Simulation summary

According to PET-MAD-S 1.6 (machine-learned potential), the (10-10) surface of C14 SrMg2 [P63/mmc] (5.6 Å film) has a surface energy per unit area of 0.57 J m-2.

At the EAM (force field) level, a (110)-oriented B2 CoFe surface [Pm-3m] (d_slab = 6.0 Å) shows a surface energy per unit area of 1.76 J m-2.

According to RPBE, a (110)-oriented chalcopyrite BeSnAs2 surface (d_slab = 15.8 Å) (remark: doubtful: it includes the strain energy of another functional's geometry) has a surface energy per unit area of 0.70 J m-2.

At the PBEsol level, the (11-20) surface of TaNbC2 [P-6m2] (6.1 Å film) shows a surface energy per unit area of 2.78 J m-2.

According to MACE-MPA-0 (machine-learned potential), a (110)-oriented Cd1 O2 Zn1 surface [P4/mmm] (d_slab = 4.6 Å) has a surface energy per unit area of 0.41 J m-2.

According to PBE, a (110)-oriented Hf1 Si2 Ti1 surface [P2_1/m] (d_slab = 12.0 Å) has a surface energy per unit area of 2.08 J m-2.

At the WC level, a (100)-oriented C1 Co2 surface [Pnnm] (d_slab = 4.3 Å) (remark: doubtful: it includes the strain energy of another functional's geometry) shows a surface energy per unit area of 2.83 J m-2.

According to SevenNet-0 (machine-learned potential), a (0001)-oriented hcp Co surface (d_slab = 6.0 Å) has a surface energy per unit area of 1.93 J m-2. Experimentally, Co (β (HCP), P63/mmc) has a mean surface energy of 2.1 J/m².